[PBEsol] TiNbCu₃Al in Amm2: bulk modulus = 156 GPa